Calculated properties

[HISS] O vacancy with 2 added F near the a-HfO2/a-SiO2 interface (model 2), 0.3 Å into the a-HfO2 from interface 1 (remark: one site in one model; shallow levels aren't counted): equilibrium charge state over the entire bandgap of amorphous HfO2 = 0.00 e